## SrCaAl2O6 (P4/mmm)
DFT (PBEsol) results
density of states N(E) averaged over approximately EF ± 0.2 eV: 0.644 states/eV per atom

## SnWO5 (Amm2)
SevenNet-0 (machine-learned potential) results
mean atomic volume: 14.6 Å³ per atom

## cubic PbTiO3 (Pm-3m), started as Pmmm
DFT-LDA results
computed Eg^dir: 1.518 eV

## La4N2O3 (P-6m2), 1.5 GPa
DFT (PBE) results
volume strain εV: -1.366 %

## ScIn3O6 (R-3)
DFT (PBE) results
CBM effective mass: 0.25 mₑ

## Mg3CdZn2Se6 (P3m1)
r2SCAN meta-GGA results
CBM effective mass: 0.16 mₑ

## VMoS2Se2 (P-6m2)
PBE+D3(BJ) results
mean atomic volume: 18.2 Å³ per atom

## CdZn3O4 (Cm), 4 GPa
DFT (PBE) results
length of lattice vector a: 12.25 angstrom
cell length b: 3.325 angstrom
lattice parameter c: 5.793 angstrom
crystal density: 5.923 g/cm3
mean nearest-neighbor separation: 2.006 angstrom
min. Zn–1NN distance: 1.959 angstrom

## Pd2Ni2GeSi3 (Pm)
r2SCAN meta-GGA results
length of lattice vector a: 5.445 angstrom
cell length b: 3.415 angstrom
lattice parameter c: 5.928 angstrom
crystal density: 7.340 g/cm3
mean nearest-neighbor separation: 2.362 angstrom
lattice angle β of the conventional cell: 90.24 deg

## CoZn2Ta2O8 (C2/c)
r2SCAN meta-GGA results
net magnetic moment μ: 0.23 μ_B/atom

## BiVS4 (P-6m2), no spin
DFT-LDA results
remark: doubtful: it includes the strain energy of another functional's geometry
total energy referenced to the ferromagnetically initialised calculation: -57.49 meV per V atom

## Fe4CoPt5 (P4/mmm)
PET-OMat-S (machine-learned potential) results
formation energy per atom: -0.21 eV/atom

## AlB7N8 (Imm2)
PBE+D3(BJ) results
d_max from Al to its first coordination shell: 1.639 angstrom

## MgSnZn2O4 (P-42m)
SevenNet-0 (machine-learned potential) results
remark: without LO-TO splitting
top zone-centre optical mode: 440 1/cm

## NaAlSSe (R3m)
PET-MAD-S 1.6 (machine-learned potential) results
remark: without LO-TO splitting
top zone-centre optical mode: 607 1/cm

## rock salt lanthanum arsenide
HSEsol results
computed energy gap: 0.00 eV

## LiC (Immm)
DFT (PBEsol) results
directional harmonic mean hole mass ⟨1/mh*⟩⁻¹: 1.795 mₑ

## Al4Sb3P (P-43m)
PET-OMAD-S (machine-learned potential) results
mean atomic volume: 26.7 Å³ per atom

## rock-salt TiN (Fm-3m)
DFT (PBEsol) results
density of states N(E) averaged over approximately EF ± 0.2 eV: 0.401 states/eV per atom
mean Fermi velocity ⟨vF⟩: 7.362 10⁵ m/s
shear modulus (VRH average): 199.9 GPa
VRH-averaged elastic modulus E: 491.3 GPa
elastic stiffness constant C11: 641.5 GPa
elastic stiffness constant C12: 131.6 GPa
lab value: shear modulus 173 GPa (Brillouin scattering), Young's modulus 350 GPa, C11 625 GPa (cubic), C12 165 GPa (cubic)

## Pb2HfRuO6 (P4/mmm)
HSE06 hybrid DFT results
net magnetic moment μ: 0.20 μ_B/atom

## Li2PbSrH6 (P4/mmm)
DFT (PBE) results
CBM effective mass: 0.30 mₑ

## Mg2CdZn2O5 (R3m), (10-10)-plane biaxial strain: +2.25%
PET-OMAD-S (machine-learned potential) results
mean atomic volume: 12.9 Å³ per atom

## α-NiS (P63/mmc), +3.6% biaxial strain in the (0001) plane
r2SCAN meta-GGA results
density of states N(E) averaged over approximately EF ± 0.2 eV: 0.673 states/eV per atom
mean Fermi velocity ⟨vF⟩: 3.458 10⁵ m/s
total energy per atom referenced to zero strain: 24.63 meV per atom
mean in-plane normal stress in the tension-positive convention: 8.142 GPa

## Sr3ReH7 (P63/mmc), -3% strain applied along the [0001] axis
DFT (PBEsol) results
strain averaged over the two transverse directions: 0.866 %